Simulation summary

At the DFT-PBEsol level, BiBa4Li4Sb3 in I4mm, no. 107 shows a ΔH_f of -0.95 eV/atom.

At the DFT-r2SCAN level, YMg2Sr in P4/mmm, no. 123 shows an a-axis length of 3.997 angstrom and a unit-cell parameter c of 8.000 angstrom.

According to PET-OMAD-S (machine-learned potential), Ga5N3Se2S in Pmm2, no. 25 has a compression modulus of 100 GPa.

According to r²SCAN+D3(BJ), a two-dimensional structure of PdGeSe4 in P2/m, no. 10 (N = 2 layers) has an E_vac − E_CBM of 5.44 eV.

According to DFT-PBEsol, the Cd2Pb4S3Se3 (010) surface in C2/m, no. 12 (6.2 Å thick layer) has a surface energy σ of 0.57 J m⁻².

According to r²SCAN+D3(BJ)-ATM, the Ag3AsS4 (100) surface in Pmn2_1, no. 31 (11.6 Å thick layer) has a computed minimum direct energy gap of 1.415 eV.

According to DFT-PBEsol, NiNdSb2 in P4/nmm, no. 129 has a maximum local spin moment of 3.035 μ_B.

At the DFT-HSE06 level, a neutral vacancy on the Sr sublattice (7-fold site) in Sn3AuSr3 in P-1, no. 2 (28-atom host supercell, chemical potentials taken from the elemental phases) (remark: doubtful: it includes the strain energy of another functional's geometry) shows an E_form of 2.77 eV.

At the DFT-PBEsol level, a neutral Al-on-La antisite in La2CoAl8 in P4/mmm (33-atom cell, from the pure elements) shows an E_form of 2.40 eV.

According to AM05, B2 NiMn in Pm-3m has a magnetic moment of 2.17 Bohr magnetons per atom.

According to DFT-r2SCAN, the CdSb2 (0001) surface in P-3m1, no. 164 (11.0 Å thick layer) has a nearest-neighbor distance averaged over all atoms of 2.901 angstrom, a slab thickness between the outermost nuclei of 9.190 angstrom and a minimum interatomic distance of 2.868 angstrom.

According to HSE06+D3, a sheet of Ca2PbBr6 in C2/m (1 layer) has a computed VBM–CBM gap of 4.55 eV.

At the DFT-r2SCAN level, Sn2FeZr6 in P-62m, no. 189 shows a ΔH_f of -0.38 eV/atom.

At the DFT-PBEsol level, Gd4Rb3CsSe8 in R-3m, no. 166 shows a V/N of 30.7 Å3/atom.

At the DFT-r2SCAN level, Mo substituting for Cr in La2CrAl3 in P63/mmc (1 in 6) shows a substitution energy of 0.23 eV.

At the DFT-r2SCAN level, the Ag2SrGeS4 (010) surface in Pmn2_1, no. 31 (13.0 Å thick layer) shows an E_vac − E_CBM of 3.78 eV.

At the DFT-PBEsol level, Ba2ZnSi2O7 in C2/c shows a ΔH_f of -2.82 eV/atom.

According to DFT-r2SCAN, a neutral Au-on-Zn antisite in Mg2Sc2Au3Zn in P-4m2 (32-atom cell, from the pure elements) has an E_form of -0.88 eV.

According to r²SCAN+D3(BJ)-ATM+SOC, InZrSb2 in Amm2, no. 38 has a D(E) averaged from about 0.4 eV below to about 0.4 eV above E_F of 0.331 states/eV per atom.

At the DFT-r2SCAN level, a Rb-on-Sr substitution (8-fold site) in Sr2GeO4 in P2_1/c, no. 14 (1 of 8 replaced) shows a net spin magnetic moment per cell of 1 μ_B and a maximum local spin moment of 0.432 μ_B.

According to optB88-vdW, a neutral La interstitial in NaLa2TlTe4 in P2/m (32-atom cell, from the pure elements) (remark: doubtful: it includes the strain energy of another functional's geometry) has an E_form of 0.34 eV.

According to MS1, Sb substituting for Te (site 5 of 6) in WMo3S2Te6 in P3m1 (1 in 18) has a computed maximum bandgap in the neighbourhood of the Fermi energy of 0.245 eV and a computed occupied-unoccupied gap of 0.000 eV.

At the PET-OMAD-S (machine-learned potential) level, InAgPdHf in F-43m, no. 216 shows a G_Hill of 33.56 GPa, a Young's modulus E in the Hill approximation of 92.84 GPa, a c11 of 147.4 GPa, a c12 of 125.3 GPa, a c44 of 67.57 GPa and a ν_VRH of 0.383.

At the DFT-r2SCAN level, a Ba-on-Sr substitution in Ga5CoSr in P4/mmm, no. 123 (1 of 4 replaced) shows an a-axis length of 4.319 angstrom, a unit-cell parameter c of 7.090 angstrom, an average distance from the dopant site to its 12 nearest neighbors of 3.161 angstrom and a lattice volume change on a per-atom basis of 2.447 %.

According to DFT-HSE06, the Bi3Sn2Au4 (110) surface in C2/m, no. 12 (7.9 Å thick layer) has a D(E) averaged from about 0.2 eV below to about 0.2 eV above E_F of 0.277 states/eV per atom.

At the r²SCAN+rVV10 level, a neutral Mn vacancy in Sr2MnSi2O7 in P-421m (48-atom cell, from the pure elements) (remark: doubtful: it includes the strain energy of another functional's geometry) shows an E_form of 4.90 eV.

According to DFT-r2SCAN, Rh at a substitutional site in Si in Ia-3, no. 206 (1 of 64 replaced) (remark: doubtful) has a substitution energy of -0.37 eV.

At the HSE12 level, a Pd-on-Ni substitution (next to 4 Fe, 5 Ni and 3 Pt) in Ni4Pt3Co2Fe3 in Pm, no. 6 (1 of 8 replaced) shows a D(E) averaged from about 0.4 eV below to about 0.4 eV above E_F of 0.195 states/eV per atom, a spin polarization ratio near the Fermi energy of -10.54 %, a net spin magnetic moment per cell of 37.2 μ_B and a maximum local spin moment of 3.617 μ_B.

According to DFT-PBEsol, AlInTi2 in P4/mmm, no. 123 has a compression modulus of 115 GPa.

At the DFT-r2SCAN level, the (110) surface of LaYAgCu in P4mm (5.0 Å film) shows a vacuum work function of 2.93 eV.

According to WC, a Mg-on-Si substitution in Si2CN4 in Pc, no. 7 (1 of 8 replaced) has a net spin magnetic moment per cell of 2 μ_B and a maximum local spin moment of 0.287 μ_B.

At the HSE12 level, the Ga4Sc3Ge2 (10-10) surface in P-62m, no. 189 (5.9 Å thick layer) shows a vacuum work function of 3.48 eV.